{"formula": "high quartz (silicon(IV) oxide)", "case": "uniaxial [0001] strain of -0.8%", "expt.": "unstrained SiO2 (amorphous, fused silica): band gap = 8.9 eV", "xc": "HSE06@PBE", "theoretical E_gap [eV]": 7.54}
{"formula": "intermetallic W₄Ni", "sg": "I4/m", "xc": "optB88-vdW", "theoretical E_gap [eV]": 0.00}
{"formula": "Si₅H₁₀N₂Te₂", "sg": "C2/c", "case": "P = 6 GPa", "xc": "optB88-vdW", "theoretical E_gap [eV]": 1.95}
{"formula": "intermetallic PdPb", "sg": "Pnma", "case": "in the PdSn lattice", "xc": "DFT (LDA)", "theoretical E_gap [eV]": 0.00}